First-principles data

NaLiClBr (space group R3m), -1.5% uniaxial strain along [0001] by HSE06@PBE → calculated smallest direct gap 5.670 eV